Simulation summary

Formula  Space group  Theory  Remark  Energy of formation [eV per atom]
cubic La₂NiTiO₆ (lanthanum nickel titanium oxide)  Fm3̄m, no. 225  GGA-PBEsol  not the ground state  -2.85